First-principles data

- wurtzite GaN (P63mc), Zn on Ga's site next to Zn on Ga's site, charge 0, spin 1, about Cs symmetry: PBEsol on HSE06 geometries (remark: probably depends on the cell's size) N↑ − N↓ summed over all Ga atoms 0.02 electrons, N↑ − N↓ summed over all N atoms 1.87 electrons, N↑ − N↓ summed over all Zn atoms 0.11 electrons